Computed values

Task: estimate the r²SCAN+U result for the thallium silver uranium chloride TlAg2UCl8 [P-1].
Answer: E_f -1.30 eV/atom

Q: What does DFT-r2SCAN give for the copper indium fluoride Cu2InF8 [I422]?
A: The F 2p electron count per atom (filled states) is 5.6 and the centre of gravity of the occupied F 2p states with respect to the Fermi energy is -3.48 eV.

Q: What does DFT-r2SCAN give for V5Fe6Sn [Immm]?
A: The V 3d electron count per atom (filled states) is 3.9, the centre of gravity of the occupied V 3d states with respect to the Fermi energy is -2.38 eV, the Fe 3d electron count per atom (filled states) is 6.8, the centre of gravity of the occupied Fe 3d states with respect to the Fermi energy is -2.91 eV, the Sn 5s electron count per atom (filled states) is 1.4 and the centre of gravity of the occupied Sn 5s states with respect to the Fermi energy is -8.96 eV.

Task: estimate the DFT-r2SCAN result for the scandium manganese germanide Sc4MnGe8 [Pmm2].
Answer: Bader partial charge averaged over Sc sites 1.51 e, Bader partial charge averaged over Mn sites 0.15 e and Bader partial charge averaged over Ge sites -0.78 e